Calculated properties

[RPBE] (110)-oriented tetragonal Nb₅Se₄ surface in I4/m, No. 87, slab: large: RPBE adsorption energy of H = 0.26 eV, E_ads of OH (RPBE) = -0.55 eV, RPBE adsorption energy difference ΔE_H − ΔE_OH = 0.81 eV
[RPBE] (120)-oriented orthorhombic Al₂Au₃Cu surface in Pmn2₁, No. 31, slab: large: RPBE adsorption energy of H = 0.16 eV, E_ads of CO (RPBE) = -0.40 eV, RPBE adsorption energy difference ΔE_H − ΔE_CO = 0.55 eV
[RPBE] Nb2N3 in P-4m2, (001) surface, slab: large: RPBE adsorption energy of H = -1.02 eV
[RPBE] rammelsbergite (NiAs₂) in Pnnm, No. 58, (101)-oriented surface: RPBE adsorption energy of H = 0.19 eV
[RPBE] (112̄)-oriented monoclinic SnNi₅ surface in C2/m, No. 12: RPBE adsorption energy of H = -0.59 eV
[RPBE] (001)-oriented tetragonal PdCo₃Te₄ surface in P4̄2m, No. 111, slab: large: RPBE adsorption energy of H = 0.42 eV, E_ads of OOH (RPBE) = 4.36 eV, RPBE adsorption energy difference ΔE_H − ΔE_OOH = -3.94 eV
[RPBE] (100)-oriented cubic V₂MnO₄ surface in Fd3̄m, No. 227, slab: large: RPBE adsorption energy of H = -0.70 eV
[RPBE] (110)-oriented tetragonal Ni₂Pr₂Li surface in P4/mbm, No. 127: RPBE adsorption energy of H = -0.49 eV, E_ads of NH (RPBE) = -0.75 eV, RPBE adsorption energy difference ΔE_H − ΔE_NH = 0.26 eV
[RPBE] Ag2FeCrSe4 in R3m, (01-15) surface, slab: large: RPBE adsorption energy of H = 0.01 eV, E_ads of CO (RPBE) = -0.75 eV, RPBE adsorption energy difference ΔE_H − ΔE_CO = 0.76 eV
[RPBE] Ba2CuGa in P63/mmc, (0001) surface, slab: large: RPBE adsorption energy of H = -0.36 eV, E_ads of CO (RPBE) = -0.51 eV, RPBE adsorption energy difference ΔE_H − ΔE_CO = 0.15 eV
[RPBE] (111)-oriented CrB-type NiB surface: RPBE adsorption energy of H = -0.26 eV, E_ads of CO (RPBE) = -1.01 eV, RPBE adsorption energy difference ΔE_H − ΔE_CO = 0.76 eV
[RPBE] (112̄0)-oriented rhombohedral Bi₂K₆O surface in R3̄, No. 148 (remark: relaxed again to an a axis 7% longer than its try's): RPBE adsorption energy of H = 0.11 eV
[RPBE] (0001)-oriented rhombohedral Nb₁₄Pt₂N₁₃ surface in R3m, No. 160: RPBE adsorption energy of H = -0.03 eV, E_ads of OH (RPBE) = 0.52 eV, RPBE adsorption energy difference ΔE_H − ΔE_OH = -0.55 eV
[RPBE] (001)-oriented monoclinic ZnCu₄Ni surface in C2, No. 5 (remark: relaxed again to a volume 8% larger than its try's): RPBE adsorption energy of H = -0.12 eV
[RPBE] (100)-oriented cubic AlMn₃C surface in Pm3̄m, No. 221: RPBE adsorption energy of H = -0.28 eV
[RPBE] (100)-oriented cubic Ga₇CoSb₈ surface in F4̄3m, No. 216: RPBE adsorption energy of H = 0.17 eV
[RPBE] (100)-oriented orthorhombic Al₃Cu₄Te₇ surface in Imm2, No. 44: RPBE adsorption energy of H = 0.36 eV, E_ads of CO (RPBE) = -0.42 eV, RPBE adsorption energy difference ΔE_H − ΔE_CO = 0.78 eV
[RPBE] (110)-oriented cubic Bi₈ZnNi₇Mg₈ surface in F4̄3m, No. 216 (remark: relaxed again to a volume 8% larger than its try's): RPBE adsorption energy of H = -0.37 eV
[RPBE] (111)-oriented cubic Pt₇Ni surface in Fm3̄m, No. 225: RPBE adsorption energy of H = -0.39 eV, E_ads of OH (RPBE) = 0.72 eV, RPBE adsorption energy difference ΔE_H − ΔE_OH = -1.11 eV
[RPBE] (112̄0)-oriented hexagonal BiSnPt₂ surface in P6̄m2, No. 187: RPBE adsorption energy of H = -0.18 eV
[RPBE] (110)-oriented tetragonal Zr₂CN surface in P4/nmm, No. 129, slab: large: RPBE adsorption energy of H = 0.07 eV
[RPBE] (112)-oriented tetragonal CuCoMg₂Sb₂ surface in P4̄m2, No. 115: RPBE adsorption energy of H = -0.54 eV
[RPBE] (0001)-oriented hexagonal Ni₄As₃P₂ surface in P6̄m2, No. 187: RPBE adsorption energy of H = -0.38 eV
[RPBE] (010)-oriented orthorhombic GaHf₃C surface in Cmcm, No. 63: RPBE adsorption energy of H = -1.03 eV